First-principles data

compound, symmetry, case, experimental value, theory, remark, result
Sr₂Pd₅Cd₅, #187, +2.4% equibiaxial strain in (0001), -, DFT (PBEsol), doubtful, E(ε) − E(0) 9.102 meV atom⁻¹
CsHClF, #46, -, -, hybrid DFT (HSE06), -, theoretical band gap 6.6 eV
diamond (C), -, "-1.5% (001) biaxial strain, out-of-plane dimension fixed", -, DFT (PBE), -, mean nearest-neighbour distance 1.532 angstrom; shortest C–neighbor distance in the first coordination shell 1.532 angstrom; maximum first-shell C–neighbour separation r_max 1.532 angstrom
EuTe, #225, -, "ordered moment = 6.94 μB (NaCl type, for Eu, extrapolated to 0 K)", PBEsol+U, -, highest spin moment of any atom 6.858 μ_B
AuAg₂CuIn₁₂, #25, +1.6% equibiaxial strain in (100), -, PET-OMat-S (machine-learned potential), -, E(ε) − E(0) 1.076 meV atom⁻¹; direction-averaged in-plane stress σip (positive for tension) 0.398 GPa
CdHgZn2S4, P3m1, -, -, PET-OMAD-S (machine-learned potential), without LO-TO splitting, maximum zone-center phonon frequency (no LO-TO splitting) 334 cm^-1
CoBi₂VO₆, #15, -, -, PBE+U, -, enthalpy of formation -1.8 eV per atom
Cu₂HgSiTe₄, #42, -, -, r²SCAN+D3(BJ), -, theoretical band gap 0.3 eV
MgCuSe₂, #156, [112̄0]–[0001] shear strain: +4.5%, -, PET-MAD-S 1.6 (machine-learned potential), -, E(ε) − E(0) 1.987 meV atom⁻¹; shear stress 0.563 GPa
HfZrTi₂O₈, #6, "+2% (001) biaxial strain, out-of-plane dimension fixed", -, DFT (PBE), -, E(ε) − E(0) 12.18 meV atom⁻¹; direction-averaged in-plane stress σip (positive for tension) 8.100 GPa
La₂FeAlO₆, #123, P = 3 GPa, -, RPBE, -, theoretical band gap 0.0 eV
zinc-blende Sn₀.₅Ge₀.₅, -, -, -, DFT (r2SCAN), -, average volume per atom 29 Å3/atom
ZnGeN₂, #46, -, -, revPBE+D3(BJ), -, density of electronic states g(E) within roughly 0.2 eV on either side of the Fermi level 0.019 states/eV per atom
TaWN₂, #123, -, -, DFT (PBEsol), -, enthalpy of formation -0.5 eV per atom
TiSi₂O₆, #5, "+2% [010] uniaxial strain, lateral dimensions fixed", -, rigid-ion Morse (force field), -, E(ε) − E(0) 1.121 meV atom⁻¹; uniaxial normal stress (compression negative) 1.236 GPa
LaSb2FeO6, R3, -, -, PET-OMat-S (machine-learned potential), doubtful: it relaxed to a cell whose proportions differ from the given one's by over 8%, C44 12.77 GPa; Poisson's ratio νH in the Hill approximation 0.363; aggregate compressional wave velocity VP 4.130 km s⁻¹; aggregate shear-wave velocity VS 1.915 km s⁻¹; Debye temperature from elastic constants 247.0 K
K2NiF4-type Ca₂SiO₄, -, +1% equibiaxial strain in (110), "unstrained Ca2SiO4 (larnite): refractive index = 1.715 (at 589 nm, single tabulated value)", DFT (PBEsol), -, lowest q = 0 optical phonon frequency ν_opt (minus sign if imaginary) 181.0 cm^-1; ⟨ε∞⟩ 3.789; static refractive index n(0) averaged over directions 1.947
ordered Hg₀.₅Zn₀.₅S, #8, -, -, DFT (r2SCAN), -, "cell parameter a 13.27 angstrom; lattice constant b 3.964 angstrom; cell parameter along the c axis 11.41 angstrom; mass per unit volume 6.070 g cm⁻³; mean nearest-neighbour distance 2.388 angstrom; ∠(a, c) of the conventional cell 115.4 °"
FeIrMn₂, #225, -, -, DFT-LDA, -, average volume per atom 12 Å3/atom
ZrNb₂CN₂, #139, -1.5% equibiaxial strain in (110), -, DFT (PBEsol), -, average volume per atom 11 Å3/atom
Sn2Ge2SSe3, Pm, at 3 GPa, -, GW (G₀W₀@PBE), -, theoretical band gap 0.4 eV
SnWS₂Se₂, #10, -, -, DFT-LDA, -, density of electronic states g(E) within roughly 0.2 eV on either side of the Fermi level 0.408 states/eV per atom
In₂Te₃, #166, P = 4.5 GPa, "In2Te3 (cubic, F-43m) at ambient pressure: density = 5.75 g/cm³ (298 K); In2Te3 (tetradymite type, R-3m): a = 4.27, c = 29.65 Å (high-pressure phase)", PBE+D3(BJ), -, cell parameter a 4.183 angstrom; cell parameter along the c axis 27.33 angstrom; mass per unit volume 7.367 g cm⁻³; mean nearest-neighbour distance 2.898 angstrom; mean bond length between the In site and its 6 nearest neighbours 2.952 angstrom
GaAl3O6, R-3, +2% uniaxial strain along [11-20], -, DFT (PBE), -, cell parameter a 4.875 angstrom; cell parameter along the c axis 26.43 angstrom; mass per unit volume 4.462 g cm⁻³; mean nearest-neighbour distance 1.886 angstrom; shortest Al–neighbor distance in the first coordination shell 1.874 angstrom; maximum first-shell Al–neighbour separation r_max 2.051 angstrom